Simulation summary

Compound	Space group	System	Method	Calculated band gap [eV]
monoclinic Co3PtPd2O6	C2/m	-	WC	0.00
Ti	-	(001) film, about 12 Å thick, with Sb for the outermost Ti	r²SCAN	0.00